Relaxed structures from a DFT study of interstitial Au at the 90° Shockley partial in Si (Fd-3m)

They can include metastable forms and reference structures, such as a clean host or a free molecule. Learned potentials proposed many of the starting structures, and made any amorphous part.

The defect in the dipole's cell (AuSi576, charge +1), relaxed in r2SCAN:
577
Lattice="18.8433 -18.9121 -0.0004 21.0148 18.9121 -0.0003 0 0 15.3992" pbc="T T T"
Si 23.081 -12.99 0.046
Si 18.67 -12.2 0.042
Si 25.254 -12.158 0.037
Si 11.936 -9.834 0.035
Si 18.638 -9.84 -0.001
Si 14.174 -9.04 0.002
Si 30.761 3.425 0.04
Si 30.733 5.832 0.041
Si 26.256 9.066 0.008
Si 21.784 9.856 0
Si 28.495 9.865 0.037
Si 15.178 12.155 0.029
Si 21.755 12.216 0.04
Si 17.346 12.998 0.04
Si 21.005 -16.149 0.104
Si 16.549 -15.347 0.095
Si 16.454 -12.987 0.051
Si 7.475 -6.648 0.056
Si 9.707 -5.782 0.05
Si 9.695 -3.367 0.07
Si 31.849 -2.979 0.085
Si 5.067 -2.744 0.111
Si 35.35 2.757 0.109
Si 8.643 2.897 0.13
Si 4.338 3.57 0.104
Si 32.964 6.682 0.051
Si 23.968 13.005 0.051
Si 17.25 15.35 0.093
Si 23.871 15.364 0.094
Si 19.423 16.164 0.1
Si 37.944 -0.392 0.189
Si 2.479 0.407 0.195
Si 35.682 0.399 0.244
Si 4.736 -0.389 0.263
Si 31.503 -0.688 0.379
Si 9.087 0.62 0.534
Si 29.253 -0.88 0.98
Si 11.357 0.628 1.424
Si 15.741 -0.396 1.69
Si 24.695 0.417 1.699
Si 26.374 -5.915 1.845
Si 26.432 -3.569 1.802
Si 13.149 -3.47 1.825
Si 19.903 -3.54 1.827
Si 28.672 -2.966 1.799
Si 15.45 -2.741 1.819
Si 22.142 -2.734 1.817
Si 22.424 -0.384 1.756
Si 18.002 0.394 1.753
Au 28.614 1.218 1.82
Si 18.28 2.743 1.815
Si 24.953 2.766 1.825
Si 11.773 2.909 1.784
Si 27.237 3.532 1.841
Si 13.988 3.592 1.802
Si 20.513 3.553 1.829
Si 14.053 5.929 1.841
Si 15.293 -9.836 1.932
Si 21.948 -9.841 1.918
Si 28.52 -9.801 1.864
Si 17.526 -9.054 1.919
Si 24.145 -9.035 1.907
Si 30.744 -6.799 1.855
Si 17.56 -6.69 1.876
Si 24.167 -6.689 1.867
Si 19.794 -5.9 1.867
Si 13.088 -5.849 1.881
Si 20.627 5.912 1.868
Si 27.36 5.91 1.899
Si 16.259 6.697 1.864
Si 22.858 6.709 1.88
Si 9.684 6.795 1.859
Si 16.284 9.04 1.904
Si 22.896 9.071 1.92
Si 11.905 9.798 1.863
Si 18.478 9.853 1.916
Si 25.127 9.858 1.934
Si 17.692 -16.14 2.025
Si 19.89 -15.346 2.021
Si 13.086 -13.015 1.987
Si 19.785 -12.99 1.973
Si 15.316 -12.208 1.971
Si 21.984 -12.196 1.964
Si 10.82 -9.014 1.963
Si 10.83 -6.611 1.963
Si 32.927 -6.008 1.965
Si 6.319 -5.88 1.985
Si 32.883 -3.682 2.038
Si 6.245 -3.508 2.023
Si 34.998 -2.762 2.029
Si 8.466 -2.645 2.031
Si 31.923 2.658 2.029
Si 5.435 2.77 2.039
Si 34.16 3.522 2.022
Si 7.564 3.66 2.042
Si 7.505 5.991 1.968
Si 29.619 6.648 1.968
Si 29.615 9.051 1.964
Si 18.445 12.207 1.96
Si 25.106 12.228 1.97
Si 20.64 13.006 1.97
Si 20.537 15.361 2.017
Si 22.732 16.156 2.026
Si 1.409 -0.396 2.112
Si 39.015 0.413 2.106
Si 34.607 -0.416 2.192
Si 5.803 0.424 2.211
Si 32.307 0.306 2.324
Si 8.083 -0.309 2.394
Si 12.372 -0.304 3.418
Si 14.665 0.404 3.59
Si 16.552 -3.538 3.75
Si 18.814 -2.751 3.748
Si 25.413 -2.755 3.736
Si 12.025 -2.644 3.741
Si 19.079 -0.4 3.682
Si 25.613 -0.402 3.679
Si 21.334 0.411 3.686
Si 14.994 2.746 3.718
Si 17.216 3.537 3.743
Si 10.771 3.756 3.734
Si 18.637 -9.842 3.849
Si 25.225 -9.825 3.837
Si 20.851 -9.05 3.838
Si 27.422 -9.052 3.79
Si 14.199 -6.663 3.81
Si 20.88 -6.693 3.798
Si 27.425 -6.731 3.772
Si 29.649 -6.072 3.771
Si 16.454 -5.901 3.796
Si 23.094 -5.893 3.788
Si 29.675 -3.769 3.758
Si 23.191 -3.538 3.751
Si 21.598 2.762 3.751
Si 23.854 3.563 3.76
Si 17.323 5.892 3.784
Si 23.966 5.924 3.801
Si 10.778 6.061 3.772
Si 12.998 6.733 3.77
Si 19.536 6.701 3.797
Si 26.218 6.698 3.827
Si 13.004 9.052 3.789
Si 19.572 9.059 3.836
Si 15.203 9.822 3.835
Si 21.784 9.856 3.849
Si 16.55 -15.347 3.94
Si 16.454 -12.987 3.9
Si 23.081 -12.99 3.895
Si 18.67 -12.201 3.891
Si 25.254 -12.159 3.887
Si 11.931 -9.839 3.888
Si 14.171 -9.043 3.853
Si 7.476 -6.645 3.905
Si 9.707 -5.781 3.9
Si 9.696 -3.366 3.92
Si 27.795 0.439 3.892
Si 28.342 2.779 3.914
Si 30.72 5.814 3.914
Si 32.953 6.674 3.909
Si 26.253 9.077 3.855
Si 28.495 9.869 3.889
Si 15.178 12.152 3.885
Si 21.755 12.216 3.89
Si 17.346 12.999 3.89
Si 23.969 13.006 3.9
Si 17.25 15.352 3.945
Si 23.872 15.364 3.943
Si 19.424 16.163 3.949
Si 21.005 -16.149 3.953
Si 31.794 -2.893 3.964
Si 5.068 -2.744 3.96
Si 37.941 -0.392 4.033
Si 2.48 0.406 4.043
Si 35.352 2.758 3.954
Si 8.644 2.897 3.979
Si 30.722 3.398 3.956
Si 4.338 3.57 3.953
Si 4.737 -0.389 4.112
Si 35.68 0.402 4.091
Si 31.327 -0.614 4.33
Si 9.088 0.62 4.383
Si 11.357 0.628 5.273
Si 29.112 -0.668 5.357
Si 15.741 -0.397 5.539
Si 28.645 -2.94 5.649
Si 22.352 -0.384 5.637
Si 18.003 0.394 5.602
Si 24.585 0.424 5.613
Si 11.773 2.909 5.633
Si 28.52 -9.8 5.713
Si 30.745 -6.801 5.708
Si 17.557 -6.691 5.727
Si 24.161 -6.698 5.717
Si 19.79 -5.902 5.718
Si 26.368 -5.935 5.695
Si 13.087 -5.85 5.731
Si 26.425 -3.598 5.665
Si 13.149 -3.47 5.675
Si 19.893 -3.544 5.68
Si 15.45 -2.741 5.669
Si 22.126 -2.738 5.674
Si 18.28 2.742 5.665
Si 24.927 2.772 5.696
Si 13.988 3.592 5.651
Si 20.513 3.554 5.68
Si 14.053 5.929 5.69
Si 20.628 5.912 5.718
Si 16.259 6.696 5.714
Si 22.858 6.711 5.732
Si 9.685 6.796 5.708
Si 11.907 9.797 5.713
Si 13.094 -13.011 5.837
Si 19.784 -12.992 5.822
Si 15.32 -12.205 5.82
Si 21.982 -12.199 5.814
Si 15.295 -9.835 5.782
Si 21.945 -9.845 5.768
Si 17.526 -9.054 5.769
Si 10.816 -9.014 5.814
Si 24.141 -9.041 5.758
Si 10.829 -6.611 5.814
Si 32.922 -5.991 5.808
Si 6.319 -5.879 5.836
Si 27.192 3.595 5.784
Si 27.316 5.947 5.78
Si 7.506 5.992 5.818
Si 29.594 6.652 5.826
Si 16.285 9.038 5.754
Si 22.897 9.073 5.77
Si 29.61 9.053 5.817
Si 18.478 9.853 5.766
Si 25.126 9.861 5.787
Si 18.446 12.207 5.808
Si 25.106 12.23 5.82
Si 20.641 13.006 5.82
Si 17.691 -16.14 5.873
Si 19.889 -15.347 5.869
Si 32.869 -3.658 5.878
Si 6.246 -3.508 5.872
Si 34.995 -2.761 5.878
Si 8.467 -2.644 5.881
Si 31.968 2.664 5.89
Si 5.436 2.77 5.888
Si 34.187 3.529 5.872
Si 7.565 3.661 5.891
Si 20.539 15.361 5.866
Si 22.734 16.157 5.875
Si 1.409 -0.396 5.959
Si 34.621 -0.414 6.04
Si 39.014 0.412 5.952
Si 5.805 0.425 6.06
Si 8.085 -0.308 6.243
Si 32.338 0.317 6.194
Si 12.371 -0.303 7.268
Si 28.04 0.313 7.285
Si 14.665 0.403 7.44
Si 19.055 -0.4 7.546
Si 25.74 -0.397 7.456
Si 27.422 -9.056 7.641
Si 20.883 -6.691 7.647
Si 27.426 -6.737 7.623
Si 29.649 -6.073 7.622
Si 16.452 -5.902 7.647
Si 23.098 -5.889 7.637
Si 29.661 -3.772 7.592
Si 16.548 -3.54 7.602
Si 23.197 -3.532 7.599
Si 18.808 -2.753 7.602
Si 25.419 -2.741 7.577
Si 12.025 -2.644 7.591
Si 21.296 0.416 7.561
Si 14.993 2.745 7.568
Si 28.395 2.663 7.604
Si 21.584 2.766 7.61
Si 17.215 3.535 7.593
Si 23.839 3.568 7.623
Si 10.77 3.756 7.584
Si 17.324 5.889 7.633
Si 10.778 6.061 7.622
Si 12.999 6.732 7.62
Si 19.536 6.7 7.647
Si 13.005 9.05 7.639
Si 16.457 -12.986 7.75
Si 23.081 -12.991 7.745
Si 18.672 -12.2 7.741
Si 25.254 -12.16 7.737
Si 11.93 -9.842 7.737
Si 18.638 -9.84 7.699
Si 25.225 -9.827 7.687
Si 14.17 -9.044 7.702
Si 20.853 -9.049 7.688
Si 14.197 -6.664 7.661
Si 23.958 5.931 7.659
Si 26.202 6.729 7.698
Si 19.572 9.058 7.685
Si 26.245 9.097 7.721
Si 15.202 9.826 7.681
Si 21.785 9.857 7.699
Si 28.493 9.873 7.742
Si 15.177 12.159 7.725
Si 21.756 12.216 7.738
Si 17.347 12.999 7.738
Si 21.005 -16.149 7.802
Si 16.558 -15.345 7.792
Si 7.476 -6.643 7.757
Si 9.707 -5.779 7.751
Si 9.696 -3.365 7.77
Si 31.784 -2.896 7.811
Si 5.069 -2.743 7.809
Si 35.363 2.76 7.806
Si 8.644 2.897 7.829
Si 30.727 3.392 7.769
Si 4.338 3.569 7.802
Si 30.719 5.808 7.753
Si 32.951 6.672 7.755
Si 23.97 13.006 7.751
Si 17.252 15.351 7.791
Si 23.874 15.365 7.792
Si 19.426 16.163 7.798
Si 37.949 -0.392 7.883
Si 2.483 0.407 7.889
Si 35.693 0.403 7.939
Si 4.739 -0.388 7.96
Si 31.337 -0.614 8.188
Si 9.088 0.62 8.234
Si 29.073 -0.625 9.108
Si 11.357 0.627 9.124
Si 15.731 -0.397 9.395
Si 24.664 0.409 9.402
Si 26.372 -5.927 9.542
Si 26.437 -3.588 9.503
Si 13.146 -3.472 9.525
Si 19.898 -3.542 9.529
Si 28.654 -2.906 9.48
Si 15.446 -2.742 9.521
Si 22.134 -2.735 9.52
Si 22.403 -0.386 9.458
Si 17.987 0.395 9.463
Si 18.272 2.743 9.519
Si 24.964 2.755 9.523
Si 11.772 2.909 9.483
Si 27.264 3.496 9.529
Si 13.988 3.59 9.501
Si 20.503 3.557 9.535
Si 14.053 5.927 9.54
Si 15.295 -9.835 9.631
Si 21.947 -9.843 9.618
Si 28.521 -9.803 9.563
Si 17.527 -9.053 9.619
Si 24.143 -9.038 9.607
Si 30.747 -6.804 9.554
Si 17.559 -6.69 9.577
Si 24.166 -6.694 9.566
Si 13.085 -5.851 9.581
Si 19.792 -5.901 9.568
Si 20.622 5.915 9.572
Si 27.336 5.879 9.589
Si 16.26 6.694 9.561
Si 22.851 6.715 9.586
Si 9.684 6.794 9.559
Si 16.287 9.036 9.598
Si 22.893 9.076 9.624
Si 11.907 9.794 9.562
Si 18.479 9.851 9.614
Si 25.12 9.873 9.646
Si 17.699 -16.139 9.723
Si 19.894 -15.345 9.719
Si 13.094 -13.011 9.683
Si 19.787 -12.991 9.672
Si 15.321 -12.205 9.669
Si 21.985 -12.197 9.664
Si 10.815 -9.018 9.662
Si 10.827 -6.614 9.663
Si 32.925 -5.996 9.654
Si 6.318 -5.876 9.687
Si 32.873 -3.665 9.716
Si 6.245 -3.506 9.723
Si 34.998 -2.764 9.724
Si 8.466 -2.644 9.731
Si 31.962 2.662 9.721
Si 5.434 2.77 9.738
Si 34.184 3.529 9.716
Si 7.563 3.66 9.741
Si 7.505 5.991 9.668
Si 29.595 6.64 9.664
Si 29.61 9.045 9.664
Si 18.448 12.205 9.655
Si 25.103 12.238 9.677
Si 20.643 13.005 9.668
Si 20.543 15.36 9.713
Si 22.737 16.156 9.724
Si 1.417 -0.396 9.807
Si 39.027 0.414 9.797
Si 34.635 -0.415 9.884
Si 5.802 0.424 9.911
Si 32.357 0.32 10.034
Si 8.083 -0.308 10.094
Si 12.368 -0.304 11.121
Si 28.039 0.32 11.059
Si 25.749 -0.396 11.293
Si 14.66 0.404 11.295
Si 29.664 -3.763 11.423
Si 23.206 -3.53 11.446
Si 18.812 -2.751 11.449
Si 25.43 -2.741 11.419
Si 12.024 -2.645 11.442
Si 19.075 -0.401 11.386
Si 21.329 0.41 11.388
Si 14.991 2.746 11.42
Si 28.404 2.654 11.427
Si 21.596 2.762 11.449
Si 17.211 3.538 11.447
Si 23.855 3.558 11.447
Si 10.77 3.755 11.434
Si 18.64 -9.839 11.548
Si 25.225 -9.826 11.536
Si 27.423 -9.054 11.49
Si 20.855 -9.047 11.538
Si 14.198 -6.664 11.51
Si 20.886 -6.689 11.497
Si 27.428 -6.734 11.469
Si 29.65 -6.067 11.463
Si 16.453 -5.901 11.496
Si 23.101 -5.886 11.486
Si 16.55 -3.539 11.451
Si 17.321 5.893 11.486
Si 23.965 5.92 11.5
Si 10.778 6.06 11.472
Si 12.999 6.729 11.469
Si 19.533 6.703 11.5
Si 26.218 6.69 11.514
Si 13.006 9.047 11.486
Si 19.57 9.06 11.538
Si 15.205 9.816 11.526
Si 16.561 -15.343 11.64
Si 16.46 -12.984 11.598
Si 23.081 -12.991 11.596
Si 18.674 -12.198 11.591
Si 25.254 -12.159 11.587
Si 11.931 -9.842 11.585
Si 14.171 -9.044 11.552
Si 7.475 -6.646 11.605
Si 9.706 -5.781 11.6
Si 9.695 -3.367 11.62
Si 35.368 2.762 11.649
Si 30.733 3.387 11.61
Si 30.721 5.804 11.596
Si 32.953 6.671 11.602
Si 26.253 9.071 11.556
Si 21.782 9.858 11.552
Si 28.493 9.869 11.586
Si 15.185 12.145 11.564
Si 21.754 12.218 11.591
Si 17.351 12.994 11.585
Si 23.967 13.01 11.606
Si 17.261 15.347 11.633
Si 23.871 15.367 11.647
Si 19.432 16.162 11.643
Si 21.004 -16.149 11.654
Si 31.797 -2.913 11.653
Si 5.068 -2.743 11.661
Si 37.965 -0.392 11.725
Si 2.479 0.406 11.744
Si 8.643 2.897 11.679
Si 4.337 3.569 11.654
Si 4.736 -0.388 11.813
Si 35.718 0.407 11.774
Si 31.375 -0.626 12.009
Si 9.085 0.62 12.085
Si 29.105 -0.644 12.842
Si 11.354 0.628 12.975
Si 15.741 -0.397 13.242
Si 24.666 0.404 13.242
Si 26.449 -3.586 13.348
Si 28.669 -2.907 13.325
Si 22.406 -0.387 13.305
Si 18.004 0.394 13.306
Si 11.771 2.909 13.334
Si 27.227 3.502 13.319
Si 28.52 -9.801 13.413
Si 30.749 -6.806 13.394
Si 17.561 -6.689 13.426
Si 24.168 -6.692 13.414
Si 13.086 -5.851 13.43
Si 19.794 -5.9 13.417
Si 26.376 -5.925 13.39
Si 13.148 -3.471 13.375
Si 19.901 -3.542 13.377
Si 15.449 -2.741 13.369
Si 22.137 -2.736 13.366
Si 18.28 2.743 13.365
Si 24.942 2.749 13.369
Si 13.986 3.592 13.353
Si 20.514 3.553 13.378
Si 14.052 5.929 13.392
Si 20.628 5.912 13.419
Si 27.336 5.881 13.433
Si 16.257 6.698 13.415
Si 22.86 6.707 13.43
Si 9.684 6.795 13.409
Si 11.907 9.793 13.408
Si 13.098 -13.008 13.53
Si 19.785 -12.991 13.523
Si 15.324 -12.203 13.518
Si 21.983 -12.197 13.514
Si 15.297 -9.833 13.48
Si 21.948 -9.842 13.468
Si 17.529 -9.052 13.468
Si 10.816 -9.018 13.51
Si 24.144 -9.037 13.456
Si 10.828 -6.614 13.512
Si 32.936 -6.022 13.493
Si 6.318 -5.88 13.536
Si 32.902 -3.701 13.541
Si 7.505 5.992 13.518
Si 29.598 6.642 13.506
Si 16.284 9.041 13.453
Si 29.609 9.046 13.51
Si 22.897 9.07 13.471
Si 18.477 9.853 13.467
Si 25.128 9.854 13.486
Si 18.445 12.207 13.509
Si 25.107 12.225 13.523
Si 20.64 13.007 13.521
Si 17.69 -16.14 13.576
Si 19.889 -15.347 13.571
Si 6.245 -3.508 13.573
Si 35.012 -2.77 13.565
Si 8.465 -2.645 13.581
Si 31.979 2.664 13.557
Si 5.435 2.77 13.589
Si 34.195 3.532 13.562
Si 7.564 3.661 13.592
Si 20.537 15.362 13.566
Si 22.732 16.159 13.578
Si 1.408 -0.395 13.663
Si 34.669 -0.417 13.711
Si 39.014 0.413 13.656
Si 32.409 0.322 13.836
Si 5.803 0.424 13.762
Si 8.082 -0.309 13.944
Si 28.048 0.284 14.773
Si 12.371 -0.304 14.968
Si 25.756 -0.401 15.134
Si 14.665 0.404 15.14
Si 19.082 -0.4 15.237
Si 21.338 0.409 15.239
Si 28.428 2.743 15.202
Si 27.422 -9.051 15.341
Si 20.886 -6.69 15.346
Si 27.427 -6.73 15.321
Si 29.654 -6.082 15.308
Si 16.455 -5.899 15.346
Si 23.102 -5.887 15.335
Si 29.688 -3.779 15.271
Si 16.553 -3.538 15.3
Si 23.204 -3.531 15.293
Si 18.815 -2.751 15.298
Si 25.43 -2.742 15.259
Si 12.025 -2.645 15.291
Si 14.994 2.746 15.268
Si 21.597 2.761 15.299
Si 17.216 3.537 15.293
Si 23.854 3.557 15.302
Si 10.77 3.757 15.285
Si 17.323 5.893 15.334
Si 10.777 6.061 15.322
Si 12.997 6.734 15.32
Si 19.536 6.701 15.347
Si 13.004 9.053 15.338
Si 25.225 -9.825 15.386
Si 20.854 -9.048 15.388
Si 14.201 -6.661 15.36
Si 23.966 5.919 15.352
Si 26.223 6.681 15.368
Si 19.571 9.059 15.386
Si 15.202 9.824 15.383
